First-principles data

At the r²SCAN+rVV10 with HSE06 band edges level, a cubic ZrO$_2$(110)/rhombohedral B$_6$As(10$\bar{1}$1) stack, coincidence cell 3 shows a ΔE$_v$ (film relative to the substrate) of -2.05 eV and a ΔE$_c$ (film relative to the substrate) of -0.448 eV.
According to r²SCAN+rVV10, 1L-α-In$_2$Se$_3$ (octahedral In down) supported on Ti$_2$CCl$_2$ has a work per unit area to rigidly separate the interface of 0.244 J/m², an interlayer spacing at the contact of 3.43 Å, a work function Φ of the contact of 4.64 eV and an E$_{vac}$(with sheet) − E$_{vac}$(without sheet) of -0.676 eV.
At the r2SCAN meta-GGA level, half-Heusler FeSbTi (partner: sapphire(0001)) shows a work of adhesion on sapphire(0001) (r2SCAN) of 2.16 J/m².
According to HSE06 + spin-orbit coupling, the interface of Si with Si$_{1-x}$Sn$_x$ (x = 0.03125), coherently strained to (001)-oriented Si has a ΔE$_c$ (second layer relative to the first layer) of -0.0109 eV, a ΔE$_v$ (first layer relative to the second layer) of -0.141 eV, a calculated energy gap of the first layer of 1.12 eV and a calculated energy gap of the second layer of 0.971 eV.